{"formula": "intermetallic TaIrAl", "sg": "Cmcm", "case": "(101) facet", "xc": "DFT-r2SCAN", "work function [eV]": 4.7}
{"formula": "YBe2VN4 (yttrium beryllium vanadium nitride)", "sg": "I-42m", "xc": "DFT-r2SCAN", "net magnetic moment μ [Bohr magnetons per atom]": 0.0}